Computed values

Task: estimate the HISS result for an S vacancy with added 2 F near the interface of amorphous SiO2 on monolayer MoS2 (1.5 Å from interface 1, on the MoS₂ monolayer side) (remark: one site in one model; the defect moves or rebonds away from this site; includes a wider rearrangement of the stack; not checked against measurements).
Answer: passivation reaction energy (negative if exothermic) exchanging atoms with F2 molecules (Fermi level at mid-gap of monolayer MoS2) -5.67 eV and passivation reaction energy (negative if exothermic) from 2 HF, releasing H2 (Fermi level at mid-gap of monolayer MoS2) 0.41 eV

Q: What does r²SCAN+rVV10 give for brookite TiO2 with 2 Sc for Ti and 1 O vacancy in 8 formula units (lowest arrangement found, stress-free, space group P-1) (remark: not checked against measurements; the brookite cell's phonons weren't tested)?
A: The avg. bond distance for Ti is 1.881 angstrom, the effective number of nearest neighbors around Ti is 4.7, the avg. bond distance for Sc is 2.097 angstrom and the effective number of nearest neighbors around Sc is 5.9.